Computed values

compound & space group & system & functional & result \\
\hline
β-GeSe2 & P21/c & - & r²SCAN+rVV10 & magnetization M 0.0 Bohr magnetons per atom \\
CuSiAsS & Pmn2_1 & H interstitial (H_i) & r²SCAN, against HSE06's band edges & position of the defect's donor level below E_CBM 0.83 eV; acceptor charge transition level referenced to the VBM 0.47 eV; deepest defect transition level, from the nearer of the VBM and CBM 0.47 eV; ΔE_form(H_i, q = +1) at the VBM 1.35 eV \\